When an O atom (bonded to 3 In and 1 Ga at 1.82 to 2.43 Å) in amorphous InGaZnO4 (cooled at 3 K/ps) (defect-free, quenched sample 4) is calculated with HSE06 on r2SCAN geometries (remark: such values missed their lab check; a learned potential made the glass), the ¹⁷O C_Q is 4.42 MHz.
We ran RPBE on r2SCAN geometries on one impact of a neutral 25 eV Ar atom on clean Cu(111) (incident along the normal, aimed at a point 0.1 Å from the middle of the widest gap between the top atoms, on a line that passes 1.36 Å from Cu at the top and 1.47 Å from Cu at the top, slab at 0 K, at the moment of the greatest force on the projectile) (remark: not checked against measurements; one trajectory, not a mean) and found that its E_pot − E_pot(slab at rest, projectile at ∞) is 14.48 eV.
When monoclinic ZrO2 (P21/c) with uncompensated O vacancies on 3.12% of O sites (clamped to the polar phase's (111) plane at +2% biaxial strain, in its own lowest orientation, Zr32O62 cell) is calculated with GGA-PBEsol (remark: not checked against measurements), the minimum pseudocubic lattice parameter is 4.949 Å, the pseudocubic lattice parameter b_pc, with a_pc ≤ b_pc ≤ c_pc is 5.109 Å and the longest pseudocubic lattice parameter is 5.332 Å.
We ran r2SCAN ΔSCF on r2SCAN+rVV10 geometries on an F atom (in ClF, which has no bond to the surface; bonded to Cl; accepting an H bond from N) of reacted ClF3 (split into ClF2 (with no bond to the surface) and F (on N)) on (0001) surface of β-Si3N4 with NH2 and NH coverages of 6.0 and 6.0 nm⁻² (coverage 0.67 per nm²) (remark: not checked against measurements; other products may be lower; less sure, as electrons probably drifted into a level that the hole pulls down) and found that its F 1s binding energy shift relative to the average over inequivalent F atoms bonded to Cl in gas-phase ClF3 is -4.68 eV and its final-state (screening) part of the F 1s shift (relative to F bonded to Cl in gaseous ClF3, the mean over its unlike such atoms) is -1.54 eV.
When a short-circuited capacitor of tetragonal P4mm KNbO3(001) with Ni-terminated NiAl(001) electrodes (17 cation planes thick, ending in NbO2, CsCl-type NiAl strained to fit the film, abrupt single-domain model) is calculated with HSE06 band edges on the r2SCAN+rVV10 line-up (remark: this method missed its lab check; sensitive to the k-mesh; carriers spilled into the film in r2SCAN+rVV10, so barriers and fields reflect a pinned band edge, not the interface), the φ_Bn at the interface where P points from the electrode into the film is 0.18 eV, the n-type SBH (polarization into the interface) is -0.22 eV, the Schottky barrier for holes Φ_Bp (P away from the contact) is 2.73 eV and the hole SBH at the interface on the head side of the polarization vector is 3.13 eV.
When the surface reaction Al(C2H5)2F_ads → Al(C2H5)2_ads + F_ads on IrAl(110), Al/Ir termination is calculated with optB88-vdW//rev-vdW-DF2 (remark: this method puts whole depositions too far uphill), the ΔE of reaction with adsorbates at infinite separation is 0.95 eV.
When cubic Ni2ScAl (Fm-3m) (r2SCAN structure) is calculated with HSE, the resistivity–mean free path product, constant-λ approximation is 8.79 ×10⁻¹⁶ Ω m².
When the N-for-O substitution in amorphous In-Ga oxide with 2 In to every 1 Ga (at an O site originally bonded to In at 2.14 Å, In at 2.16 Å, In at 2.20 Å, In at 2.38 Å) is calculated with HSE (remark: a learned potential made the glass; not checked against measurements, and a related check on crystals missed; a single hole may be bound too weakly; one site in one model), the effective correlation energy U is -0.69 eV.